At the DFT-PBEsol level, a thin film exposing the (110) face of Pd3In2Sb (roughly 12 angstroms thick, using the ordered phase's crystallographic axes, outermost indium atoms replaced by thallium) shows a WF of 4.41 eV.
At the PBEsol+DMFT level, Co3CuAu4In4 (space group No. 10) shows a largest lasting magnetic moment of any d shell in the paramagnetic regime of 0.845 Bohr magnetons, a largest instantaneous d-shell magnetic moment of 1.557 Bohr magnetons and a quasiparticle mass renormalisation of 2.043.
According to DFT (r2SCAN), Ti4IrCo (space group No. 123) has a lattice parameter a of 3.032 angstrom and a cell length c of 9.689 angstrom.
According to DFT (r2SCAN), a (010)-oriented Ca3PdCu surface (space group No. 11) (slab thickness = 8.3 Å) has an average DOS within approximately ±0.2 eV of the Fermi level of 0.547 states/eV per atom.
According to hybrid DFT (HSE06), a (001)-oriented Cs4RuO4 surface (space group No. 87) (slab thickness = 8.8 Å) (remark: not the ground state) has an ionization potential of 2.97 eV.
According to PET-MAD-S 1.6 (machine-learned potential), Ba4Sn2SiGe9 (space group Cm) has a bulk elastic modulus of 33 GPa.
At the LAK level, a 2D slab of LiH2N shows an ionization potential of 4.74 eV.
According to DFT (r2SCAN), K-site Ba in KHClI (space group No. 6) (site fraction 1/8) has a lattice parameter a of 4.825 angstrom, a unit cell dimension b of 4.710 angstrom, a cell length c of 6.657 angstrom, an average distance from the impurity site to the 6 nearest atoms of 3.465 angstrom and a per-atom volume change ΔV/V0 of 0.360 %.
According to rVV10, Ge3Sb2Se3Te3 (space group No. 8) has an average DOS within approximately ±0.4 eV of the Fermi level of 0.241 states/eV per atom.
According to DFT-PBEsol, HoRh2B2C (space group I4/mmm) (remark: not the ground state) has a net spin moment of 0.64 μB per atom.
According to DFT-PBEsol, a neutral Si antisite on the Hf site in HfTa2Si2 (space group No. 127) (calculated in a cell of 40 atoms) has an average DOS within approximately ±0.4 eV of the Fermi level of 0.337 states/eV per atom.
According to r²SCAN+rVV10, Te-site Mg (6-fold site) in Te4O9 (space group No. 148) (site fraction 1/8) has a lattice parameter a of 9.394 angstrom, a cell length c of 13.93 angstrom, an average distance from the impurity site to the 6 nearest atoms of 2.083 angstrom and a per-atom volume change ΔV/V0 of -1.778 %.
According to DFT-PBEsol, Mg2CdHgZn2Te6 (space group No. 5) has a ρ of 5.469 g/cm3, a mean distance to the closest neighbouring atom of 2.719 angstrom, a lattice parameter a of 6.320 angstrom, a unit cell dimension b of 19.13 angstrom, a cell length c of 6.319 angstrom and an angle between the a and c axes of the conventional cell of 90.19 degrees.
At the rev-vdW-DF2 level, a 2D slab of NaOsOCl4 (space group No. 12) (2-layer stack) shows a mean distance to the closest neighbouring atom of 2.299 angstrom, a thickness excluding van der Waals radii of 9.134 angstrom and an average interlayer spacing of 5.820 angstrom.
According to DFT (LDA), a (101)-oriented Zr4CoPd surface (space group No. 124) (slab thickness = 6.2 Å) has an average DOS within approximately ±0.2 eV of the Fermi level of 1.158 states/eV per atom.
According to HSE03, Ag2BiO4 (space group I41/a) has a theoretical E_gap of 0.00 eV.
According to hybrid DFT (HSE06), a (11-20)-oriented Sr2IrZn surface (space group No. 160) (slab thickness = 19.5 Å) has a WF of 2.83 eV.
At the hybrid DFT (HSE06) level, Zn4S2SeTe (space group Pm) (under -2.4% of biaxial strain in the (001) plane ({10-10} on the underlying hexagonal axes)) shows a theoretical largest energy gap near the Fermi level of 1.679 eV and a theoretical gap between the highest occupied and lowest unoccupied levels of 1.679 eV.
According to PBEsol+DMFT, a (110)-oriented WRu2Zn surface (space group No. 123) (slab thickness = 4.3 Å) has a largest lasting magnetic moment of any d shell in the paramagnetic regime of 0.150 Bohr magnetons, a largest instantaneous d-shell magnetic moment of 1.520 Bohr magnetons and a quasiparticle mass renormalisation of 1.148.
According to hybrid DFT (HSE06), Mg-site Ni (site 1 of 2) in Mg3Sc9O2 (space group No. 164) (site fraction 1/6) has an energy of substitution of -0.19 eV.
At the DFT (r2SCAN) level, Ba2Ag (space group P-3m1) shows a volume per atom of 52.7 Å³/atom.
According to DFT (r2SCAN), Y4Ag4TeSe7 (space group No. 156) has an electron effective mass m* of 0.52 m0.
According to DFT (LDA), a 2D slab of AsSeCl (space group No. 11) (2-layer stack) has a theoretical Eg (direct) of 1.151 eV.
At the r²SCAN+D3(BJ) level, a (110)-oriented SrTl surface (space group No. 221) (slab thickness = 17.0 Å) shows an average DOS within approximately ±0.2 eV of the Fermi level of 0.641 states/eV per atom.